Within r²SCAN, the Nb-F pair (Nb_{Zr}–F_{O}) in monoclinic ZrO2 (space group P2_1/c) (lowest formation energy configuration for each q) (remark: the supercell may bias an open shell's anisotropy; not checked against measurements) is found to have a lowest principal value of the elastic dipole (positive if it expands the crystal) (charge +1, Fermi level at the valence band top) of -6.3 eV, a middle principal value of the elastic dipole (positive if it expands the crystal) (charge +1, Fermi level at the valence band top) of -1.4 eV and a highest principal value of the elastic dipole (positive if it expands the crystal) (charge +1, Fermi level at the valence band top) of 0.5 eV.
An O atom (of a hydroxyl; neighbours Ga at 2.00 Å (which has 5 O), Zn at 2.00 Å (4 O), Zn at 2.12 Å (4 O); H at 0.981 Å; 0.98 Å from the defect) at interstitial H (charge -1; as a hydroxyl; nearest metals Zn at 2.4 Å, Ga at 2.5 Å, Zn at 2.6 Å, Ga at 2.6 Å and In at 3.1 Å) in amorphous In-Ga-Zn-O (In:Ga:Zn = 1:4:1) was studied in r2SCAN ΔSCF (remark: a learned potential made the glass; metals trap two of the electrons, and in HSE06 such forms are almost never as stable as charge +1; includes a lasting rearrangement of the glass; without the cell's charged background, about 0.2 eV higher per unit of positive charge), where its core-level O 1s binding-energy shift (relative to its element's mean in the defect-free film) equals 1.10 eV.